Within r2SCAN, the H-decorated V_N near the interface between Al2O3 and Al0.25Ga0.75N(0001) (depth 1.5 Å in the Al0.25Ga0.75N, Ga-polar (0001) face against Al2O3, interface 1) (remark: one site in one model; the defect moves or rebonds away from this site; includes a wider rearrangement of the stack; an unsure charge correction; the passivant doesn't stay bonded at the defect; its depth differs with its charge; not checked against measurements) is found to have an E_b (>0 bound) vs. interstitial H at 5.0 Å in Al0.25Ga0.75N, E_F = E_VBM(Al0.25Ga0.75N) of 0.18 eV and an energy to release H into an interstitial site 5.0 Å into Al0.25Ga0.75N, Fermi level mid-gap in Al0.25Ga0.75N of 0.18 eV.